hexagonal lanthanum(III) oxide (P-3m1), Fe dopant on a La site (Fe(La)), with the pure elements as reservoirs by rev-vdW-DF2 with HSE06 band edges (remark: not checked against measurements) => formation energy with Fermi level in mid gap 6.09 eV, most stable charge with Fermi level in mid gap 0.00 e
t-ZrO₂ (100) slab in vacuum (P42/nmc, 8 cation layers), indexed on a 3.6 × 3.6 × 5.2 Å cell, with 3 × (O added as a peroxide) on each face per 37 Å² cell by r2SCAN+rVV10 (remark: not checked against measurements; only metastable; rough) => energy of a triplet state above the singlet 3.8 eV
vitreous ZnSnO₃, reaction Zn-O + H2 → Zn-H + H-O of one molecule with one Zn-O bond, at one 2 Å bond picked for a low transition state, with the attacked Zn bonded to 4 O, and the leaving O to 1 Zn and 2 Sn at angles of 102° and 117° to the bond by transition-state theory on r2SCAN+rVV10 (remark: not checked against measurements; a learned potential made the glass; other bonds change too; reducing the cations instead may be far more favourable; no tunnelling or back reaction) => log10 of the prefactor in s⁻¹ (including the zero-point term, 25 °C) 14.0, log10 of the prefactor in s⁻¹ (including the zero-point term, 400 °C) 13.5, log10 of the prefactor in s⁻¹ (including the zero-point term, 900 °C) 13.3
m-hafnium dioxide, complex formed by a Ca dopant on a Hf site and a H interstitial (Ca(Hf)–Hᵢ), net spin 1 μB at charge 0 and 0 μB at charge -1 by DFT-HSE06 (remark: one charge is never the lowest (negative U); from an extrapolated curve; such barriers missed their lab check, and real ones can be far lower) => Marcus capture barrier (electron capture at charge 0) 2.36 eV
α-aluminium oxide, complex formed by a Ca dopant on an Al site and a Si dopant on an Al site (Ca(Al)–Si(Al)), charge -1, spin 1/2, about C1 symmetry, nucleus: O with 1 Si at 1.72 Å and 3 Al at 1.90 to 2.06 Å, 1.72 Å from the atom with the most spin by DFT-HSE06 (remark: this charge is never the stable one) => isotropic ¹⁷O hyperfine coupling a -75.2 MHz, axial ¹⁷O hyperfine coupling b (A∥ = a + 2b) -6.40 MHz, quadrupole coupling eQVzz/h of ¹⁷O -2.79 MHz, field-gradient asymmetry η 0.78, net spin on the atom (in its Voronoi cell) 0.042 electrons, net s spin on the atom (in its PAW sphere) 0.008 electrons
Pd atom occupying an W site in amorphous W₄N, mean over sites by PBEsol on r2SCAN geometries (remark: not checked against measurements; a learned potential made the glass; only 2 sites gave a value; sites were chosen for an easy hop of the host's atom) => binding energy to a neighbouring W vacancy (positive if they attract) 0.15 eV, activation energy of the vacancy hop relative to W's own (barrier difference less binding) -0.36 eV
TiN(100) (clean surface), C atom (bonded to 3 H and C; one of 2 alike) of intact adsorbed acetylacetone (enol), coverage 0.86 per nm² by RPBE ΔSCF on r2SCAN+rVV10 geometries (remark: not checked against measurements; the hole is probably overscreened in this small cell) => core-level C 1s binding-energy shift (relative to C bonded to 3 H and C in gaseous Hacac, a mean over 2 such atoms, after adding the adsorbate-free surface's work function) -3.04 eV
β-ZrF₄(100) with one ZrF₄ adunit, reaction Zr* + 4 F* + 4 NH3(g) → Zr(NH2)4(g) + 4 HF(g) at the added Zr atom (originally bonded to 6 F), 1.54 nm² cell by RPBE//r2SCAN+rVV10 (remark: r2SCAN+rVV10 missed its lab check on which materials etch) => overall reaction energy per atom removed 5.08 eV